{"compound": "RuSi", "space_group": "Pm-3m, #221", "system": "Pt in solid solution, chemical potentials bounded by the elemental phases or spontaneous vacancy formation, competing compounds not considered", "method": "RPBE on r2SCAN geometries", "remark": "the same calculation in r2SCAN missed its lab check; this route is in doubt", "equilibrium Ea for Si-vacancy-assisted diffusion from the ground-state site, Ru-rich [eV]": 3.57, "equilibrium Ea for Si-vacancy-assisted diffusion from the ground-state site, Si-rich [eV]": 4.98}
{"compound": "a-InGaZnO (In:Ga:Zn = 3:1:1)", "system": "Zn atom (bonded to 4 O at 1.88 to 2.01 Å), quenched sample no. 6, free of defects", "method": "r²SCAN", "remark": "such values missed their lab check; a learned potential made the glass", "⁶⁷Zn C_Q [MHz]": 20.1, "electric field gradient asymmetry parameter": 0.84}